Computed values

At the r2SCAN meta-GGA level, NiIr₂Ga₃ (space group P4/mmm, no. 123) shows a width of the photon-energy range with hyperbolic dispersion of 0.00 eV and a mean imaginary dielectric constant ε₂ due to interband transitions at wavelengths of 800 to 2500 nm of 30.
At the r2SCAN meta-GGA level, CaNiRhSi2 (space group I-4m2) shows a reflectance at 450 nm of 42 %, a reflectance at 550 nm of 45 %, a reflectance at 633 nm of 53 % and a reflectance at 650 nm of 54 %.
At the r2SCAN meta-GGA level, HfTi₂Bi (space group P4/mmm, no. 123) shows a Ti spin moment magnitude (with SOC) of 1.07 μ_B.
At the r2SCAN meta-GGA level, HfZr₂TaN (space group P4/mmm, no. 123) shows a mean Bader charge on hafnium atoms of 1.10 e, a mean Bader charge on zirconium atoms of 1.21 e, a mean Bader charge on tantalum atoms of -1.50 e and a mean Bader charge on nitrogen atoms of -2.01 e.
According to r2SCAN meta-GGA, TiTaRh₂ (space group P4/mmm, no. 123) has a Ti 3d PDOS at E_F (states/eV/Ti atom) of 1.24, a Ta 5d PDOS at E_F (states/eV/Ta atom) of 0.89 and a Rh 4d PDOS at E_F (states/eV/Rh atom) of 0.37.
According to r²SCAN+rVV10, C₈H₁₆N₄O₅ (space group P2₁, no. 4) has a formation energy of -0.49 eV per atom.
At the r2SCAN meta-GGA level, LaZn₁₁ (space group I4₁/amd, no. 141) shows a Drude plasma frequency of 3.54 eV, a v_F,rms of 5.36 ×10⁵ m/s, a ρ·λ of 23.8 ×10⁻¹⁶ Ω m², an ω_p,min of 3.34 eV, a largest principal plasma frequency of 3.91 eV and a ρ × λ (best axis) of 21.1 ×10⁻¹⁶ Ω m².
At the r²SCAN shifted to the HSE06 gap with spin–orbit coupling level, RbTl₂CaCl₅ (space group Immm, no. 71) shows a direct absorption onset at α = 1 μm⁻¹ of 4.60 eV, a calculated energy difference ΔE (absorption onset minus band gap) of 0.01 eV, a direct absorption onset at α = 10 μm⁻¹ of 4.94 eV, a direct absorption coefficient at 589 nm of 0.00 per μm and a limiting efficiency of a 0.5-micrometre-thick solar cell based on the direct absorption spectrum of 0.0 %.
At the r²SCAN+rVV10 level, P₄O₃S₆ (space group P2₁/m, no. 11) shows a distance to the convex hull of 12 meV/atom, a cohesion energy of 4.00 eV per atom and a crystallographic density D_x of 2.22 g/cm3. As measured, P4O3S6 (P21/m) has a density of 2.13 g/cm³ (monoclinic).
According to r2SCAN meta-GGA, BaZrMoN₄ (space group P2₁/m, no. 11) has a V/N of 16.9 Å³/atom.
At the r²SCAN+rVV10 level, C11H14BrNO3S (space group P-1) shows an energy offset between the first and second valence bands of 0.05 eV.
According to r2SCAN meta-GGA, LiBiZnF6 (space group P-31c) has a formation energy of -2.71 eV per atom.
At the r2SCAN meta-GGA level, ScTaGe (space group P4/nmm) shows a real dielectric function ε_1(633 nm) of 4.1 and an ε″(633 nm) of 22.
At the r2SCAN meta-GGA level, SrSc4S6 (space group Cmcm) shows a width of the photon-energy range with hyperbolic dispersion of 0.62 eV and a mean imaginary dielectric constant ε₂ due to interband transitions at wavelengths of 800 to 2500 nm of 7.2.
According to r²SCAN+rVV10, Rb₃CeBi₂S₆ (space group C2/m, no. 12) has a VBM-referenced center of mass of the occupied Bi 6s partial DOS of -11.09 eV, a 6p-projected electron count per Bi site in the occupied bands of 2.1, a 3p-projected electron count per S site in the occupied bands of 4.9 and a VBM-referenced center of mass of the occupied S 3p partial DOS of -3.16 eV.
At the r2SCAN meta-GGA level, Y3AlGe3 (space group Cmcm) shows a ρλ along the worst axis of 30.7 ×10⁻¹⁶ Ω m².
According to r²SCAN+rVV10, C₁₅H₁₃ClNO₂PSe (space group P-1, no. 2) has a mean Bader charge on carbon atoms of 0.10 e, a mean Bader charge on hydrogen atoms of 0.08 e, a mean Bader charge on phosphorus atoms of 2.46 e, a mean Bader charge on oxygen atoms of -1.30 e, a mean Bader charge on nitrogen atoms of -1.57 e and a mean Bader charge on selenium atoms of -0.44 e.
According to r2SCAN meta-GGA, Co₃AuAl₄ (space group P4/mmm, no. 123) has a minimum cobalt–aluminum bond distance d_min of 2.47 Å and a minimum gold–aluminum bond distance d_min of 2.62 Å.
According to r²SCAN+rVV10, Li₂CaNpBr₈ (space group P-1, no. 2) has a minimum lithium–bromine bond distance d_min of 2.48 Å, a minimum neptunium–bromine bond distance d_min of 2.72 Å and a minimum calcium–bromine bond distance d_min of 2.83 Å.
At the r2SCAN meta-GGA level, Y₂PdAg (space group Fm-3m, no. 225) shows a g(E_F) of 0.70 per eV per atom.
At the r²SCAN+U level, FeSiP₃O₁₁ (space group R-3c, no. 167) shows an n-type DOS effective mass of 46 m_0, an effective density of states at the conduction band edge at 300 K of 7.7e+21 cm^-3, an E(next same-spin CB) − E(lowest CB) of 0.00 eV, a valence-band hole effective mass of 19 m_0, a m_h* (DOS) of 14 m_0 and an effective density of states in the valence band at 300 K of 1.4e+21 cm^-3.
According to r2SCAN meta-GGA, NaBiGeO₄ (space group Pnma, no. 62) has a formation energy of -1.71 eV per atom.
At the r²SCAN+rVV10 shifted to the HSE06 gap level, C7H9NO (space group P21/c) shows a direct absorption onset at α = 1 μm⁻¹ of 4.22 eV, a calculated energy difference ΔE (absorption onset minus band gap) of 0.17 eV, a direct absorption onset at α = 10 μm⁻¹ of 4.45 eV, a direct absorption coefficient at 589 nm of 0.00 per μm and a limiting efficiency of a 0.5-micrometre-thick solar cell based on the direct absorption spectrum of 0.0 %.
At the r2SCAN meta-GGA level, Ti₂VPt₅ (space group Ibam, no. 72) shows a Bader volume averaged over Ti sites of 9.0 Å³, a Bader volume averaged over V sites of 9.5 Å³ and a Bader volume averaged over Pt sites of 18.7 Å³.